First-principles data

DFT (PBEsol) gives a vacancy–magnesium defect pair (VTi–MgTi) in α-titanium (P63/mmc) (at the energy minimum of the migration path) (remark: a rival form or path lies close; this method missed its lab check) a lowest eigenvalue of the elastic dipole tensor (positive for lattice expansion) of -4.1 eV, a median of the three elastic dipole tensor eigenvalues (positive when the crystal tends to expand) of -1.8 eV and a P_1 (elastic dipole principal values ordered P_1 ≥ P_2 ≥ P_3, positive for dilatation of the crystal) of -1.6 eV.